Computed values

Formula  Space group  Case  Functional  Strain normal to the (0001) plane [%]
Hf2MnCo3  R-3m  -0.5% biaxial strain in the (0001) plane  DFT-PBEsol  0.387
Sc6O  P-31m  -2.4% biaxial strain in the (0001) plane  DFT (r2SCAN)  1.296
TlCrF6  R-3, #148  +1.5% biaxial strain parallel to (0001)  DFT-PBEsol  -1.187
Nb3MoN4  P-6m2, #187  +0.5% biaxial strain parallel to (0001)  DFT (r2SCAN)  -0.276
TaNiGa  P-62m, #189  +1% biaxial strain parallel to (0001)  DFT (r2SCAN)  -1.223
Ni2Au3CuSn6  P-31m, #162  +1% biaxial strain parallel to (0001)  DFT (r2SCAN)  -0.835
Hf4C2AsSe  P-6m2, #187  -1.5% biaxial strain parallel to (0001)  DFT (r2SCAN)  1.027
InSc2Al4N7  R3m  -1% biaxial strain in the (0001) plane  DFT (r2SCAN)  0.472
SrAuAs  P-6m2, #187  +1.2% biaxial strain parallel to (0001)  DFT (r2SCAN)  -0.636
ordered In0.5Ga0.5S0.5Se0.5  R3m, #160  -0.8% biaxial strain parallel to (0001)  HSE06+D3  0.429
TiNb3S8  P-3m1, #164  -3% biaxial strain parallel to (0001)  r2SCAN+D3(BJ)  1.234
Sb8Se9  R-3m, #166  -1% biaxial strain parallel to (0001)  r2SCAN+D3(BJ)  1.380
InGa2TeSe2  P3m1, #156  +2% biaxial strain parallel to (0001)  HSE06+D3  -1.517
MoNi7  P-6m2, #187  +1% biaxial strain parallel to (0001)  DFT (r2SCAN)  -0.733
ordered GaTe0.5Se0.5  P6_3mc, #186  -1.6% biaxial strain parallel to (0001)  r2SCAN+D3(BJ)  0.805
Sc2FeVO6  R3, #146  -1.6% biaxial strain parallel to (0001)  DFT (r2SCAN)  1.571
In4AlN4Sb  R3m, #160  +1% biaxial strain parallel to (0001)  DFT (r2SCAN)  -0.872
rhombohedral Ba2BiSbO6  -  -1% biaxial strain parallel to (0001)  hybrid DFT (HSE06)  1.016
VTe2  P63mc  +2.25% biaxial strain in the (0001) plane  rev-vdW-DF2  -2.890
Be2BO3H  R-3c, #167  -1.5% biaxial strain parallel to (0001)  hybrid DFT (HSE06)  1.237
Pt  R-3m, #166  -2% biaxial strain parallel to (0001)  DFT (r2SCAN)  2.260
KSrCO3F  P-6m2, #187  -2% biaxial strain parallel to (0001)  DFT-PBEsol  0.753
NiCo6Ge  P-6m2, #187  -1.5% biaxial strain parallel to (0001)  DFT-PBEsol  1.024
Ge2S3H2  R-3, #148  +0.75% biaxial strain parallel to (0001)  HSE06+D3  -0.734